Y₅Ru₂In₂ [Cmce]
functional: r²SCAN
bandwidth of hyperbolic dispersion: 0.00 eV
mean imaginary part of the interband dielectric function from 800 to 2500 nm: 48

Sr2Pt7ZnP3 [I-4m2]
functional: r²SCAN
bandwidth of hyperbolic dispersion: 0.00 eV
mean imaginary part of the interband dielectric function from 800 to 2500 nm: 41

WMnAl₂ [P4mm]
functional: r²SCAN
bandwidth of hyperbolic dispersion: 0.19 eV
mean imaginary part of the interband dielectric function from 800 to 2500 nm: 6.2

LaAu₅Ga₂Sn [P4/mmm]
functional: r²SCAN
bandwidth of hyperbolic dispersion: 0.00 eV
mean imaginary part of the interband dielectric function from 800 to 2500 nm: 36

Sr4HgTl3 [I4/mmm]
functional: r²SCAN
bandwidth of hyperbolic dispersion: 0.00 eV
mean imaginary part of the interband dielectric function from 800 to 2500 nm: 28

La₂NiGa₇ [P4̄m2]
functional: r²SCAN
bandwidth of hyperbolic dispersion: 0.00 eV
mean imaginary part of the interband dielectric function from 800 to 2500 nm: 47

Cu₂SF [R3̄m]
functional: r²SCAN
bandwidth of hyperbolic dispersion: 0.23 eV
mean imaginary part of the interband dielectric function from 800 to 2500 nm: 7.4

Ca₂RhPt₂ [Immm]
functional: r²SCAN
bandwidth of hyperbolic dispersion: 0.00 eV
mean imaginary part of the interband dielectric function from 800 to 2500 nm: 26

La₈RuSn₂ [C2/m]
functional: r²SCAN
bandwidth of hyperbolic dispersion: 0.00 eV
mean imaginary part of the interband dielectric function from 800 to 2500 nm: 41

Ca₆AuIn₂ [P4₂/mnm]
functional: r²SCAN
bandwidth of hyperbolic dispersion: 0.00 eV
mean imaginary part of the interband dielectric function from 800 to 2500 nm: 45

CaPt₂O₆ [P3̄1m]
functional: r²SCAN
bandwidth of hyperbolic dispersion: 0.19 eV
mean imaginary part of the interband dielectric function from 800 to 2500 nm: 6.7

Pt₉Cu₂Zn [P4/mmm]
functional: r²SCAN
bandwidth of hyperbolic dispersion: 0.00 eV
mean imaginary part of the interband dielectric function from 800 to 2500 nm: 61